DFT results

HSE06//r2SCAN+rVV10 predicts that the removal of one surface atom as SiCl3(g) on 4H-SiC(0001) with one H on each top Si atom, after adsorbing 6.1 HCl per nm² (0.98 nm^2 surface supercell) (remark: not checked against measurements; a rebuilt layer, which a real surface needn't reach; an upper bound; on the hexagonally stacked one of this polytype's two terraces) has a minimum removal energy over the sites sampled, any ligands coming from the surface of 3.26 eV. HSE06 gives the Ge_Al–v_O complex in alpha-Al2O3 (R-3c) (spin magnetic moments of 1 and 0 μB in charge states 0 and -1, respectively) (remark: such barriers missed their lab check, and real ones can be far lower) a classical thermal barrier for electron capture from the 1D configuration-coordinate model, starting charge state 0 of 0.15 eV and a Marcus barrier for conduction-band electron capture by the 0 charge state of 0.14 eV. r²SCAN gives an extra Sn atom in amorphous Si2N2O (charge +1, mean over cells' lowest sites) (remark: this method missed its lab check; a learned potential made the glass; the guest binds to a flaw of the glass in some cells) a distance from Sn to its nearest neighbor of 2.18 Å. HSE06 ΔSCF on r2SCAN+rVV10 geometries predicts that a surface In atom (bonded to 5 O, and to Cl of the adsorbate; 1.0 Å below the adsorbate-free surface's top heavy atom; one of 2 alike) beside reacted TaCl5 (split into Cl4Ta (on In and O) and Cl (on In)) on bare bixbyite In2O3(111) (coverage 0.56 per nm²) (remark: its lab check passed, but had no case like this; its calibration, in a metal, may not carry over; other products may be lower) has an In 3d5/2 binding energy (referenced to the vacuum level of the adsorbate-free surface, calibrated to one measured line) of 449.48 eV. HSE06 predicts that substitutional B on the Si site near the Si(001) surface covered with Si3N4 (depth in Si = 3.8 Å, relative to interface 1) (remark: one site in one model; shallow levels aren't counted) has a Fermi-level-independent charge state within the band gap of Si of -1 e. r2SCAN+rVV10 predicts that one adsorbed Ge atom on the bare (10-10) surface of AlN (remark: not checked against measurements) has an energy of adsorption from the free atom (negative for stable adsorption) of -2.984 eV. LAK ΔSCF on r2SCAN geometries gives an O atom (neighbours Ga at 1.85 Å (which has 4 O), Ga at 1.85 Å (4 O), Zn at 2.21 Å (4 O), Zn at 2.36 Å (5 O)) in amorphous oxide of Ga and Zn in the atomic ratio 1:1 (pristine, quenched model 4) (remark: not checked against measurements; a learned potential made the glass) an oxygen 1s core-level binding energy minus its mean value in the film without defects of 0.10 eV. rev-vdW-DF2 gives RuF4* on Al/Ru-terminated RuAl(110) (remark: some starts fell apart, so it may be short-lived) a shortest Ru-Ru bond length at the adsorbate/surface interface of 2.30 Å, a minimum bond length from adsorbed-species ruthenium to surface aluminum of 3.15 Å, a minimum bond length from adsorbed-species fluorine to surface aluminum of 1.85 Å and a Ru-F bond length of the adsorbed species of 2.09 Å. PBE0-D3(BJ)/SMD//B3LYP-D4 predicts that the aqueous-phase silicon–carbon bond oxidation of Si(OH)2F-CH3 (a model cluster for a low-dielectric-constant organosilicate) with H2O2 as the oxidant (with 3 extra water molecules treated explicitly, 1 mol L⁻¹ etchant, oxidation via a multistep mechanism) (remark: this method missed its lab check) has a free energy of activation ΔG_act (25 °C, max. rise from reactants or any prior minimum) of 142.1 kJ/mol and a log10 of the pseudo-first-order Eyring rate constant per bond in s⁻¹ at 25 °C and 1 mol/L etchant of -12.1. r²SCAN predicts that a Ga atom (bonded to 5 O; 3.44 Å from the defect) at an O vacancy with one H 2.0 Å away (charge -1; as H on metal; the missing O was bonded to 1 In and 2 Ga; the metals nearest to the vacant site are In at 1.5 Å, Ga at 2.0 Å, Ga at 2.6 Å, Zn at 3.3 Å and Ga at 3.4 Å) in a-InGaZnO (In:Ga:Zn = 2:3:1) (remark: not checked against measurements; a learned potential made the glass; it may ionize in a larger cell; metals trap two of the electrons, and in HSE06 such forms are almost never as stable as charge +1; without the cell's charged background, about 0.2 eV higher per unit of positive charge; with the core hole its sign may differ) has an initial-state ΔBE(Ga 1s) vs. the Ga mean in the defect-free film of -0.34 eV and an initial-state ΔBE(Ga 1s) vs. the same atom without the defect of 0.00 eV. PBE0-D3(BJ)/SMD//B3LYP-D4 gives the solution reaction H2O2 + Ta(O)(OH)2(NHTa(O)(OH)2) → Ta(O)(OH)2(NH2) + Ta(O)(OH)2(OOH) (solvent: water) (purely implicit solvation in pure water, undissociated molecules at 1 M) (remark: checked against only a few measurements) a reaction Gibbs energy ΔrG at 25 °C of -27.4 kJ/mol. PBE0-D3(BJ)/SMD//B3LYP-D4 predicts that the two-HF pathway for Si–N cleavage of the silicon nitride model cluster Si(NH2)(OH)2-NHSiH3 in water (explicit solvation by 3 extra waters, 1 molar etchant in preassociated form, associative channel) (remark: this method missed its lab check) has a ΔGRC relative to isolated reactants (T = 25 °C) of -16.6 kJ/mol, a Gibbs energy of activation for TS1 measured from the separated reactants (Si-F formation and H transfer, 25 °C) of 11.7 kJ/mol, a ΔG of the first intermediate (adduct) vs. separated reactants at 25 °C of -37.9 kJ/mol, a free energy at 25 °C of the second activated complex (2 hydrogen transfers) relative to the sum of the individual reactant free energies of -16.9 kJ/mol, a G(INT2, adduct) − G(separated reactants) at 25 °C of -50.6 kJ/mol and a free energy of the product complex with respect to the isolated reactants at 25 °C of -86.4 kJ/mol. harmonic transition-state theory on RPBE//rev-vdW-DF2 predicts that the reaction Mo(CH2CHCH2)Cp(CO)2* → Mo(cyclo[CCHCHCHCH])(CH2CHCH2)(CO)2* + H* on Mo(110) precovered with 9.1 CO per nm² (cell cross-section 1.75 nm^2) (remark: the barrier may be far too high, as the path may not begin at the reactant's lowest pose; any barrier to entering the layer is left out; may be too fast, as any rise to the separated fragments isn't counted) has a log10(reaction probability per collision from the gas) at 300 °C, site blocking by the layer ignored of -41.1. r²SCAN predicts that an In atom (neighbours O at 2.05, 2.08 and 2.11 Å; H at 2.17 Å; nearest metal Zn at 2.68 Å; 1.96 Å from the defect) with the most spin in its sphere at an O vacancy holding one H (charge 0; as H on metal; the missing O was bonded to 2 In, 1 Ga and 1 Zn; nearest metals Ga at 1.8 Å, In at 2.0 Å, In at 2.5 Å, Zn at 2.6 Å and In at 3.2 Å) in InGaZnO4 (amorphous, low density, 5.53 g/cm³) (remark: a learned potential made the glass; this form is never the stable one in HSE06) has a s-orbital spin population in the atom's PAW sphere of 0.132 electrons, a l = 1 projected spin population in the atom's PAW augmentation sphere of 0.093 electrons and a d contribution to the atomic spin moment inside the PAW sphere of 0.005 electrons. r2SCAN molecular dynamics predicts that a primary knock-on hafnium atom in HfO2 (monoclinic P2_1/c baddeleyite structure with a < b < c and β = 99°, CN = 7 (O), 192-atom cell, 0 K, knock-on about 3° from the direction straight at one bonded neighbour, 3° off aiming at a bonded neighbour, 112° to [001], line of flight 0.2 Å from the O atom 2.0 Å in front, one MD trajectory after a 51.4 eV recoil) has an excess potential energy over the defect-free crystal at t = 92.81 fs of 32.61 eV, an excess potential energy over the defect-free crystal at t = 139.21 fs of 32.42 eV, an excess potential energy over the defect-free crystal at t = 206.61 fs of 33.28 eV, an excess potential energy over the defect-free crystal at t = 311.6 fs of 26.67 eV, an excess potential energy over the defect-free crystal at t = 465.35 fs of 23.43 eV and an excess potential energy over the defect-free crystal at t = 694.09 fs of 19.97 eV. r2SCAN+rVV10 gives a surface O atom (bonded to 4 La; 1.0 Å below the adsorbate-free surface's top heavy atom) beside reacted Si2H6 (split into SiH3 (on O) and SiH3 (on La)) on bare (0001)-oriented slab of hexagonal La2O3 (at a coverage of 0.83/nm²) (remark: other products may be lower) a shortest O–La bond of 2.34 Å and a largest bonded O–La distance of 2.50 Å.